Calculated properties

o-hafnium oxide (space group Pca21), titanium replacing hafnium complexed with an oxygen-site vacancy (Ti_Hf–V_O), charge +1, spin 1/2, on the O site with 4 Hf at a mean 2.18 Å, about C1 symmetry, nucleus: Ti with 6 O at 1.91 to 2.30 Å, part of the defect and with the most spin by PBEsol on HSE06 geometries (remark: the electron may be partly the host's own) => integrated spin magnetization in the atom's Voronoi volume 0.730 electrons